r²SCAN predicts that Al migration by the interstitial mechanism in Si2N2O [Cmc21] (orthorhombic, charge +1) has a migration barrier (along [0 0 1]) of 0.71 eV, a upper bound on the migration barrier (within the (0 1 0) plane) of 2.92 eV and a upper bound on the migration barrier (in all three dimensions) of 3.23 eV.
RPA+ on r2SCAN's orbitals gives interstitial Mo (Mo_i) diffusion in θ-alumina (doubly positive, unpaired electrons: 2) (remark: this method missed its lab check) a migration barrier (along [0 1 0]) of 0.91 eV.
HSE gives interstitial N (N_i) diffusion in anatase titanium dioxide (triply positive) (remark: this method missed its lab check) a migration barrier (in all three dimensions) of 1.78 eV.
r2SCAN on a learned potential's paths predicts that In migration by the vacancy mechanism in InGa3N4 [Cm] (charge: 3, path: the easiest) has a migration barrier of 1.19 eV.
r²SCAN gives In migration by the interstitial mechanism in ZnS (zinc-blende, charge +1) (remark: this method missed its lab check) a migration barrier (in all three dimensions) of 0.39 eV.
HSE06 on a learned potential's paths gives Ba vacancy (V_Ba) diffusion in hexagonal perovskite Ba5Ta4O15 (ion charge: 2, path: the easiest) a migration barrier of 0.99 eV.
r2SCAN on a learned potential's paths gives Al vacancy (v_Al) diffusion in 211 MAX phase vanadium aluminum carbide (path: the easiest) a migration barrier of 0.80 eV.
HSE06 on a learned potential's paths gives O vacancy (V_O) diffusion in Pb4ZrTi3O12 (PZT 25/75) [I4mm] (ion charge: -2, path: the easiest) a migration barrier of 0.68 eV.
HSE gives interstitial S (S_i) diffusion in zinc-blende boron nitride (doubly positive, unpaired electrons: 2) (remark: If the spin changes on the way, to 0 unpaired electrons, the barrier in r2SCAN could be as low as 4.10 eV; If the spin changes on the way, to 0 unpaired electrons, the barrier in HSE06 could be as low as 4.08 eV; this method missed its lab check) a migration barrier (in all three dimensions) of 4.94 eV.
r²SCAN gives interstitial B (B_i) diffusion in fcc rhodium a migration barrier (in all three dimensions) of 2.17 eV.
RPA+ on HSE06's orbitals predicts that interstitial Cl (Cl_i) diffusion in zinc-blende gallium phosphide (singly positive) (remark: not checked against measurements) has a migration barrier (in all three dimensions) of 1.28 eV.
HSE gives interstitial Pt (Pt_i) diffusion in wurtzite zinc oxide (net charge 0) (remark: this method missed its lab check) a migration barrier (within the (0 0 1) plane) of 1.39 eV.